First-principles data

crystal	symmetry	system	theory	volume [Å³/atom]
InGa₃Al₂P₂As₄	#1	-2% [100] uniaxial strain	PBEsol	22.4